| Crystal | Case | Functional | Remark | Result |
|---|---|---|---|---|
| indium zinc oxide (amorphous, 2 In per 1 Zn) | O atom (bonded to 2 In and 2 Zn; 3.50 Å from the defect) at an O vacancy (charge 0; the missing O was bonded to 1 In and 3 Zn; nearest metals Zn at 1.9 Å, In at 2.2 Å, Zn at 2.3 Å, Zn at 2.3 Å and In at 3.3 Å) | DFT-r2SCAN | such values missed their lab check; a learned potential made the glass; includes a lasting rearrangement of the glass | C_Q(¹⁷O) 2.18 MHz; asymmetry ηQ of the quadrupole coupling tensor 0.55 |
| gaseous Sc(NH2)(OiPr)2 | name: amidodiisopropoxoscandium | ωB97M-V without VV10//ωB97X-D3(BJ) | - | permanent dipole moment (PDM) 0.83 D |
| a 5-atom Pd cluster on bare RuAl(110) | unreacted with the surface | DFT-PBEsol | the same calculation in r2SCAN+rVV10 missed its lab check | energy change on going from the flat-lying to the heaped or upright form 1.48 eV |
| ferroelectric orthorhombic hafnium oxide | Sc-on-Hf substitution paired with a N-on-O substitution, charge +1, spin 1/2, on the O site with 3 Hf at a mean 2.10 Å, about C1 symmetry, nucleus: Sc with 6 O at 1.99 to 2.27 Å and 1 N at 2.08 Å, part of the defect, 2.08 Å from the atom with the most spin | PBEsol on HSE06 geometries | the electron may be partly the host's own | spin-up minus spin-down electron count in the atom's Voronoi cell 0.005 electrons |